Crystal & Symmetry & System & Functional & Remark & Result \\
\hline
Nb8Si & I4/mmm & - & r2SCAN+SOC & - & calculated band gap 0.0 eV \\
1T-palladium diselenide & P$\bar{3}$m1 & +1.2% [0001] uniaxial strain & PBEsol+DMFT & - & largest lasting moment of a d shell in the paramagnet 0.043 μB; largest instantaneous moment of a d shell 0.965 μB; mass enhancement of the quasiparticles 1.035 \\
rhombohedral ReBaF$_6$ & R$\bar{3}$m & - & DD-RSH-CAM & - & calculated band gap 7.7 eV \\
monoclinic Ir$_2$MoCr & P2/m & same cell size and shape as CrFeIr$_2$ & PBEsol & - & reflectance at 589 nm 61.44 %; refractive index at 589 nm 5.182; extinction coefficient at 589 nm 3.942; refractive index at 193 nm 1.304; extinction coefficient at 193 nm 3.062 \\
gamma-tellurium dioxide & - & under +4.5% shear between [010] and [100] & r2SCAN & - & energy relative to the unstrained cell 2.857 meV/atom; shear stress 1.281 GPa \\
cubic Cu$_3$Co & Pm$\bar{3}$m & noncollinear tetrahedral spin configuration & r2SCAN & doubtful & energy relative to the parallel start -9.058 meV per Co atom \\
rhombohedral Co$_3$PdGeSi$_3$ & R3 & - & PBEsol & - & density of states within about 0.2 eV of the Fermi level 0.443 states/eV per atom \\
triclinic SnCrRbSe$_4$ & P1 & 67% unlike-species pairs, P1 ordering & optB88-vdW & - & calculated band gap 0.2 eV \\
trigonal In$_2$CuPd$_3$ & P3m1 & - & HISS & doubtful & density of states within about 0.2 eV of the Fermi level 0.294 states/eV per atom \\
tetragonal Pd$_9$Mn$_2$Zr & P4/mmm & - & PET-OMat-S (machine-learned potential) & - & volume 16 Å³/atom \\
orthorhombic Pb$_4$SSe$_2$Te & Cccm & - & r2SCAN & - & volume 30 Å³/atom \\
orthorhombic Mn$_2$MgSSe$_2$ & Imm2 & same cell size and shape as MgZn$_2$SSe$_2$ & LDA & - & net magnetic moment 1.6 μB/atom \\
cubic Ni$_3$Si (trinickel silicide) & Pm$\bar{3}$m & +2% (110) biaxial strain & AM05 & - & volume 11 Å³/atom \\
trigonal CuNi$_2$Co$_3$ & P3m1 & - & MGGAC & - & net magnetic moment 1.1 μB/atom \\
orthorhombic TaY$_2$As$_3$O & Immm & - & SevenNet-0 (machine-learned potential) & - & volume 22 Å³/atom \\
monoclinic PbAgLiK$_2$O$_4$ & Cm & - & MS2 & doubtful: it includes the strain energy of another functional's geometry & formation energy -1.2 eV/atom \\
InAlPSb & P21/m & - & PBEsol & - & formation energy -0.1 eV/atom \\
LaInHgS₃ & Cmcm & +1% [100] uniaxial strain & r2SCAN & - & mean electron effective mass 0.57 m_e \\
monoclinic CdLiCl$_3$ & C2/m & - & vdW-DF3-opt1 & - & mean electron effective mass 0.47 m_e \\
tetragonal Al$_2$Ru & I4/mmm & +0.75% (100) biaxial strain & SCAN & - & energy relative to the unstrained cell 1.342 meV/atom; mean in-plane stress, positive in tension 2.662 GPa \\
Sr3Bi2Se4Te2 & R-3m & - & rVV10 & without LO-TO splitting & highest zone-center phonon frequency 184 cm-1 \\
hexagonal Al$_3$AgNiPtZr$_3$ & P$\bar{6}$ & - & mBEEF & - & formation energy -0.8 eV/atom \\
Ba2Mg4Cu2ZnCd & P4mm & - & r2SCAN+rVV10 & - & volume 25 Å³/atom \\
trigonal RuSrTeO$_6$ & P312 & -0.75% (0001) biaxial strain & LDA & - & calculated band gap 0.0 eV \\